Simulation summary

Crystal; Symmetry; System; Method; Remark; CBM effective mass [m_0]
Zn3CdSTe3; R3m; -; DFT (r2SCAN); -; 0.13
Rb2KCoH6; Fm-3m; -; DFT (r2SCAN); -; 0.82
Al2TeSe4; I4/m; -; sX-LDA; -; 0.73
BeCuAgCl4; I-4; -; DFT (PBEsol); -; 0.37
Y2CI2; R-3m; -; rVV10; -; 0.47
SnPtS4; P2/m; -; r2SCAN+D3(BJ); -; 0.51
Zn2CuGaS4; I-42m; -; TASK; -; 0.25
PtPdS4; C2/m; -; rev-vdW-DF2; doubtful; 0.52
YTlSSe; P63mc; -; DFT (PBEsol); -; 0.41
TlCuS; P4/nmm; -; MVS; -; 0.33
Mg4Zn2Cd2TeSSe6; Cm; -; WC; -; 0.13
HfTi3Pd4In2Sb2; C2; -; DFT (r2SCAN); doubtful; 1.12
Sc8Se6Te5S; Pm; -; r2SCAN+D3(BJ); -; 0.63
RbNiInCl6; P312; -; DFT (LDA); doubtful; 8.13
magnesium orthogermanate (Mg2GeO4); Fd-3m; -; DFT (PBEsol); -; 0.32
SrYCuSeTe2; Cmcm; -; MVS; -; 0.49
Cu2Bi2O2SSe; P4mm; -; DFT (LDA); doubtful: the gap is so narrow that the bands may be inverted; 0.15
BaSb2O4; C2/m; -; rev-vdW-DF2; -; 2.54
hafnium molybdate (HfMo2O8); P-3m1; sheet, number of layers: 2; rev-vdW-DF2; -; 0.69
CsRbNa4Ag6P4; P2/m; -; DFT (PBEsol); -; 0.26
Rb3CoH6; Fm-3m; -; r2SCAN+rVV10; -; 0.74
cobalt phosphoselenide (CoPSe); Pca21; -; DFT (r2SCAN); -; 1.49
CsScS2; R3m; -; hybrid DFT (HSE06); -; 0.56
CaCu3Si2Ge2O12; C2/m; -; GAM; doubtful; 4.95
HfSnS4; C2/c; sheet, number of layers: 2; r2SCAN+rVV10; -; 0.45
GeBiTe3; P-31m; -; r2SCAN+D3(BJ)-ATM; doubtful; 0.20
MgHgS2; Pmc21; -; DFT (r2SCAN); -; 0.20
Hf2PtNiSi2; R3m; -; DFT (r2SCAN); doubtful; 1.29
AsSeCl; P3m1; sheet, number of layers: 2; r2SCAN+D3(BJ); -; 0.26
Fr3Y2LuS6; C2/m; -; HISS; doubtful; 0.42
As2SSe2; R-3m; -; rev-vdW-DF2; -; 0.11
Ca4SO3Cl4; C2; -; rev-vdW-DF2; -; 1.10